Crystal, System, Functional, Remark, Quadrupole coupling C_Q of ¹⁷O [MHz], Field-gradient asymmetry η
a-InGaZnO4 model prepared by cooling at 270 K/ps, "O atom (neighbours Ga at 1.91 Å (which has 5 O), Ga at 1.91 Å (5 O), In at 2.20 Å (5 O); 3.59 Å from the defect) at an O vacancy holding one H (charge -1; as H on metal; the missing O was bonded to 2 In and 1 Ga; nearest metals Zn at 1.5 Å, In at 1.9 Å, Zn at 2.1 Å, Zn at 2.6 Å and Ga at 3.0 Å)", DFT-r2SCAN, "such values missed their lab check; a learned potential made the glass; metals trap two of the electrons, and in HSE06 such forms are almost never as stable as charge +1; includes a lasting rearrangement of the glass", 3.28, 0.73